First-principles data

At the GFN1-xTB (tight binding) level, Sn3Ge2Si (space group P3m1) shows a compression modulus of 66 GPa.